Calculated properties

Q: What does PBE0-D3(BJ)//ωB97X-D3(BJ) give for the reactant complex of the gas-phase abstraction IrH(PF3)4 + CH3 → Ir(PF3)4 + CH4 (doublet) (remark: not checked against measurements; strong spin-orbit coupling is left out)?
A: The ΔH(298 K) relative to separated reactants is -5.4 kJ mol⁻¹.

Task: estimate the r²SCAN-D4//ωB97X-D3(BJ) result for the product-complex minimum on the gas-phase potential energy surface for the protolysis HfF₄ + HBr → HfBrF₃ + HF (singlet state) (remark: not checked against measurements).
Answer: ΔH(298 K) relative to separated reactants -15.2 kJ mol⁻¹

Task: estimate the r²SCAN-D4//ωB97X-D3(BJ) result for the reactant complex of the gas-phase ligand exchange SiH3OCH3 + AlH3 → SiH4 + AlH2(CH3O) (singlet) (remark: not checked against measurements).
Answer: ΔH(298 K) relative to separated reactants -90.5 kJ mol⁻¹

Task: estimate the PBE0-D3(BJ)//ωB97X-D3(BJ) result for the encounter complex for gas-phase conversion of SnHCl and AlH₃ into SnH₂ and AlH₂Cl by ligand exchange (singlet state) (remark: not checked against measurements).
Answer: ΔH(298 K) relative to separated reactants -141.9 kJ mol⁻¹

Task: estimate the PBE0-D3(BJ)//ωB97X-D3(BJ) (ωB97X-V for some structures) result for the product complex of the gas-phase ligand exchange WO(CH3)2F2 + Al(CH3)3 → WO(CH3)3F + Al(CH3)2F (singlet) (remark: not checked against measurements).
Answer: ΔH(298 K) relative to separated reactants -166.2 kJ mol⁻¹

Q: What does ωB97M-V//ωB97X-D3(BJ) give for the pre-reactive complex for the protonolysis reaction Ti(OH)I₃ + H₂O → Ti(OH)₂I₂ + HI in the gas phase (singlet state) (remark: not checked against measurements; a structure keeps a stray imaginary mode)?
A: The ΔH(298 K) relative to separated reactants is -40.8 kJ mol⁻¹.

Q: What does r²SCAN-D4//ωB97X-D3(BJ) give for the entrance complex for the TaF₄ + GeH₃F abstraction channel of the gas-phase TaF₅ + GeH₃ reaction (multiplicity: doublet) (remark: not checked against measurements; strong spin-orbit coupling is left out)?
A: The ΔH(298 K) relative to separated reactants is -21.4 kJ mol⁻¹.

Q: What does r²SCAN-D4//ωB97X-D3(BJ) give for the product complex of the gas-phase ligand exchange TaCl5 + In(CH3)3 → Ta(CH3)Cl4 + In(CH3)2Cl (singlet) (remark: not checked against measurements)?
A: The ΔH(298 K) relative to separated reactants is -110.3 kJ mol⁻¹.